crystal  case  functional  d(Ni_ads–Si_surf), shortest [Å]  shortest bond between an Ni atom of the adsorbate and an Ni atom of the surface [Å]  d(N_ads–Ni_surf), shortest [Å]  d(N_ads–Si_surf), shortest [Å]  longest C-C bond length in the adsorbate [Å]  Ni–N bond distance in the adsorbate [Å]
Ni(iPr-amd) adsorbed on Ni/Si-terminated NiSi(010) (axes b < a < c)  iPr-amd: N,N'-diisopropylacetamidinate  rev-vdW-DF2  2.23  2.44  2.07  1.84  1.53  2.07